Crystal; Symmetry; Case; Functional; Remark; Sharvin conductance per unit width [G₀/nm]; Ballistic electrical conductance divided by cross-section area [×10¹⁵ S/m²]; Ballistic conductance per unit area relative to bulk; Bulk-normalized conductivity (CRTA, same τ as bulk)
Re; P6₃/mmc; unsupported (10-11) film with a thickness of 1.9 nm, made, 18 atomic layers, both surfaces Re-terminated and cleaved 0.35 Å above the next layer, T = 300 K, transport along [1-210]; PBEsol on rescaled r²SCAN geometries; not checked against measurements; 23.9; 0.981; 0.848; 0.634